[r²SCAN+D4] LuBiTe2S [Pnma]: magnetic moment = 0.00 μB per atom
[r²SCAN+rVV10] Hf2VTe2 [I4/mmm]: magnetic moment = 0.00 μB per atom
[r²SCAN+U] FeInF6 [R-3]: magnetic moment = 0.00 μB per atom
[PBE] Mn2TeO6 [P-31m]: magnetic moment = 0.00 μB per atom
[r2SCAN] AgTaS3 [C2/m]: magnetic moment = 0.00 μB per atom
[r²SCANh] Ra2AlNbO6 [Fm-3m]: magnetic moment = 0.00 μB per atom
[r2SCAN] MgTi4Pd3 [P4/mmm]: magnetic moment = 0.00 μB per atom
[r²SCAN+rVV10] Zr2IBr3 [Pmn21]: magnetic moment = 0.00 μB per atom
[r2SCAN] CsCuThS3 [Cmcm]: magnetic moment = 0.00 μB per atom
[r2SCAN] VWSi [Pnma]: magnetic moment = 0.00 μB per atom
[r2SCAN] Yb3SbN [Pm-3m]: magnetic moment = 0.00 μB per atom
[r²SCAN+rVV10] AgHgCl4 [P21/c] (remark: the magnetic order is undecided): magnetic moment = 0.00 μB per atom
[HSEsol] NaAlSiS4 [I-4]: magnetic moment = 0.00 μB per atom
[PBEsol] BaFe2S3 [Cmcm]: magnetic moment = 0.00 μB per atom
[r2SCAN] BaBOF3 [Cc]: magnetic moment = 0.00 μB per atom
[r2SCAN] Ti3Sn2 [R-3m]: magnetic moment = 0.76 μB per atom
[r²SCAN+U+rVV10] LiFe(AsO4)(OH) [P-1]: magnetic moment = 0.00 μB per atom
[r²SCAN+U] LiCo3O4 [P-3m1]: magnetic moment = 0.00 μB per atom
[r2SCAN] GdPtCu3Zn [P-6m2]: magnetic moment = 0.00 μB per atom
[PBE0] CsLuF4 [Fd-3m]: magnetic moment = 0.00 μB per atom
[r²SCAN+U] CoFeF6 [P-1]: magnetic moment = 0.04 μB per atom
[r2SCAN] Ti3N4 [P2/c]: magnetic moment = 0.00 μB per atom
[r2SCAN] TiMnAs2 [P-3m1]: magnetic moment = 1.05 μB per atom
[r2SCAN] KN2(NH2) [Cmme]: magnetic moment = 0.00 μB per atom